First-principles data

formula & case & functional & remark & initial-state Zn 1s core-level binding energy shift relative to the Zn average in the defect-free film [eV] & ΔEB(Zn 1s, initial state) with respect to the same site in the defect-free cell [eV] \\
\hline
amorphous In-Ga-Zn oxide (In:Ga:Zn = 5:1:3) & Zn atom (bonded to 4 O; 2.43 Å from the defect) at an O vacancy (charge +2; the missing O was bonded to 2 In and 2 Zn; nearest metals In at 2.1 Å, Zn at 2.4 Å, In at 2.6 Å, Zn at 2.8 Å and Zn at 2.8 Å) & DFT (r2SCAN) & not checked against measurements; a learned potential made the glass; includes a lasting rearrangement of the glass; without the cell's charged background, about 0.2 eV higher per unit of positive charge; with the core hole its sign may differ & -0.16 & 0.10 \\
amorphous Ga-Zn oxide (Ga:Zn = 2:1) & Zn atom (bonded to 4 O; 3.58 Å from the defect) at interstitial H (charge -1; as H on metal; nearest metals Zn at 1.6 Å, Ga at 1.9 Å, Ga at 2.9 Å, Ga at 2.9 Å and Ga at 3.0 Å) & DFT (r2SCAN) & not checked against measurements; a learned potential made the glass; usually not the lowest form at this charge; without the cell's charged background, about 0.2 eV higher per unit of positive charge; with the core hole its sign may differ & -0.29 & -0.18 \\
amorphous InGaZnO4 with a low mass density of 4.75 g cm⁻³ & Zn atom (bonded to 4 O; 3.07 Å from the defect) at an O vacancy holding one H (charge -1; as H on metal; the missing O was bonded to 3 In; nearest metals In at 1.7 Å, In at 1.7 Å, In at 2.2 Å, Zn at 3.1 Å and Zn at 3.3 Å) & DFT (r2SCAN) & not checked against measurements; a learned potential made the glass; it may ionize in a larger cell; metals trap two of the electrons, and in HSE06 such forms are almost never as stable as charge +1; without the cell's charged background, about 0.2 eV higher per unit of positive charge; with the core hole its sign may differ & -0.35 & -0.25 \\
amorphous In-Zn oxide (In:Zn = 1:5) & Zn atom (bonded to 4 O; 2.88 Å from the defect) at interstitial H (charge -1; as a hydroxyl; nearest metals Zn at 2.4 Å, Zn at 2.5 Å, Zn at 2.7 Å, Zn at 2.8 Å and In at 2.8 Å) & DFT (r2SCAN) & not checked against measurements; a learned potential made the glass; it may ionize in a larger cell; metals trap two of the electrons, and in HSE06 such forms are almost never as stable as charge +1; includes a lasting rearrangement of the glass; without the cell's charged background, about 0.2 eV higher per unit of positive charge; with the core hole its sign may differ & 0.18 & 0.05 \\
amorphous oxide of Ga and Zn in the atomic ratio 1:1 & Zn atom (neighbours O at 1.93, 2.04, 2.13 and 2.45 Å; H at 1.68 Å; nearest metal Ga at 2.86 Å; 1.68 Å from the defect) at interstitial H (charge -1; as H on metal; nearest metals Zn at 1.7 Å, Ga at 1.8 Å, Zn at 3.1 Å, Zn at 3.2 Å and Ga at 3.2 Å) & DFT (r2SCAN) & not checked against measurements; a learned potential made the glass; usually not the lowest form at this charge; without the cell's charged background, about 0.2 eV higher per unit of positive charge; with the core hole its sign may differ & -0.15 & -0.53 \\
amorphous In-Ga-Zn-O (In:Ga:Zn = 2:1:2) & Zn atom (bonded to 4 O; 3.58 Å from the defect) at an O vacancy (charge 0; the missing O was bonded to 2 In and 1 Ga; nearest metals In at 1.5 Å, In at 2.0 Å, Ga at 2.1 Å, Ga at 3.2 Å and Zn at 3.4 Å) & DFT (r2SCAN) & not checked against measurements; a learned potential made the glass; with the core hole its sign may differ & 0.15 & -0.14 \\
amorphous oxide of In and Zn in the atomic ratio 1:2 & Zn atom (bonded to 4 O; 3.30 Å from the defect) at interstitial H (charge -1; as H on metal; nearest metals Zn at 1.6 Å, Zn at 1.8 Å, Zn at 2.5 Å, In at 2.9 Å and Zn at 3.3 Å) & DFT (r2SCAN) & not checked against measurements; a learned potential made the glass; usually not the lowest form at this charge; without the cell's charged background, about 0.2 eV higher per unit of positive charge; with the core hole its sign may differ & -0.06 & 0.07 \\
amorphous In-Ga-Zn-O (In:Ga:Zn = 1:1:2) & Zn atom (bonded to 5 O; to 4 O without the defect; 3.60 Å from the defect) at an O vacancy holding one H (charge -1; as H on metal; the missing O was bonded to 2 In and 2 Zn; nearest metals Zn at 1.7 Å, Zn at 2.0 Å, In at 2.1 Å, In at 2.1 Å and In at 3.1 Å) & DFT (r2SCAN) & not checked against measurements; a learned potential made the glass; it may ionize in a larger cell; metals trap two of the electrons, and in HSE06 such forms are almost never as stable as charge +1; without the cell's charged background, about 0.2 eV higher per unit of positive charge; with the core hole its sign may differ & -0.04 & -0.18 \\
amorphous oxide of Ga and Zn in the atomic ratio 1:5 & Zn atom (bonded to 4 O; 3.24 Å from the defect) at interstitial H (charge -1; as a hydroxyl; nearest metals Zn at 2.3 Å, Zn at 2.4 Å, Zn at 2.6 Å, Ga at 2.6 Å and Zn at 2.6 Å) & DFT (r2SCAN) & not checked against measurements; a learned potential made the glass; metals trap two of the electrons, and in HSE06 such forms are almost never as stable as charge +1; includes a lasting rearrangement of the glass; without the cell's charged background, about 0.2 eV higher per unit of positive charge; with the core hole its sign may differ & -0.09 & 0.42 \\
amorphous oxide of In and Zn in the atomic ratio 1:3 & Zn atom (neighbours O at 1.85, 1.90 and 1.94 Å; nearest metal Zn at 2.73 Å; 2.59 Å from the defect) at an O vacancy (charge +2; the missing O was bonded to 1 In and 3 Zn; nearest metals Zn at 2.3 Å, In at 2.3 Å, Zn at 2.6 Å, Zn at 2.7 Å and Zn at 2.7 Å) & DFT (r2SCAN) & not checked against measurements; a learned potential made the glass; without the cell's charged background, about 0.2 eV higher per unit of positive charge; with the core hole its sign may differ & 0.61 & 0.79 \\
amorphous Ga-Zn oxide (Ga:Zn = 1:2) & Zn atom (neighbours O at 1.93, 1.93 and 1.99 Å; H at 1.70 Å; nearest metal Ga at 2.95 Å; 1.7 Å from the defect) at interstitial H (charge -1; as H on metal; nearest metals Zn at 1.7 Å, Ga at 1.7 Å, Ga at 2.7 Å, Zn at 2.8 Å and Zn at 3.1 Å) & DFT (r2SCAN) & not checked against measurements; a learned potential made the glass; usually not the lowest form at this charge; without the cell's charged background, about 0.2 eV higher per unit of positive charge; with the core hole its sign may differ & 0.39 & -0.35 \\
amorphous In-Ga-Zn-O (In:Ga:Zn = 1:3:2) & Zn atom (bonded to 4 O; 3.38 Å from the defect) at interstitial H (charge -1; as a hydroxyl; nearest metals Ga at 2.4 Å, Ga at 2.7 Å, Ga at 2.7 Å, In at 2.7 Å and In at 2.8 Å) & DFT (r2SCAN) & not checked against measurements; a learned potential made the glass; metals trap two of the electrons, and in HSE06 such forms are almost never as stable as charge +1; without the cell's charged background, about 0.2 eV higher per unit of positive charge; with the core hole its sign may differ & 0.21 & -0.02 \\
amorphous oxide of In and Zn in the atomic ratio 1:1 & Zn atom (bonded to 4 O; 3.05 Å from the defect) (the higher in shift of 2 such) at interstitial H (charge +1; as a hydroxyl; nearest metals In at 2.6 Å, In at 2.7 Å, In at 2.8 Å, Zn at 3.0 Å and In at 3.1 Å) & DFT (r2SCAN) & not checked against measurements; a learned potential made the glass; without the cell's charged background, about 0.2 eV higher per unit of positive charge; with the core hole its sign may differ & 0.14 & 0.15 \\
amorphous In-Ga-Zn-O (In:Ga:Zn = 2:3:1) & Zn atom (bonded to 5 O; 2.96 Å from the defect) at interstitial H (charge +1; as a hydroxyl; nearest metals Ga at 2.3 Å, Ga at 2.5 Å, Ga at 2.5 Å, Ga at 2.9 Å and Zn at 3.0 Å) & DFT (r2SCAN) & not checked against measurements; a learned potential made the glass; includes a lasting rearrangement of the glass; without the cell's charged background, about 0.2 eV higher per unit of positive charge; with the core hole its sign may differ & 0.49 & -0.02 \\
amorphous In-Ga-Zn-O (In:Ga:Zn = 2:1:3) & Zn atom (bonded to 4 O; to 5 O without the defect; 2.13 Å from the defect) at interstitial H (charge -1; as a hydroxyl; nearest metals Zn at 2.1 Å, Zn at 2.3 Å, Zn at 2.4 Å, In at 2.5 Å and In at 2.7 Å) & DFT (r2SCAN) & not checked against measurements; a learned potential made the glass; the structure isn't a minimum in HSE06; metals trap two of the electrons, and in HSE06 such forms are almost never as stable as charge +1; includes a lasting rearrangement of the glass; without the cell's charged background, about 0.2 eV higher per unit of positive charge; with the core hole its sign may differ & -0.14 & 0.31 \\
amorphous In-Zn oxide (In:Zn = 2:1) & Zn atom (bonded to 4 O; 3.71 Å from the defect) at interstitial H (charge -1; as H on metal; nearest metals In at 1.8 Å, In at 2.0 Å, Zn at 2.9 Å, Zn at 3.1 Å and In at 3.4 Å) & DFT (r2SCAN) & not checked against measurements; a learned potential made the glass; usually not the lowest form at this charge; without the cell's charged background, about 0.2 eV higher per unit of positive charge; with the core hole its sign may differ & -0.47 & -0.10 \\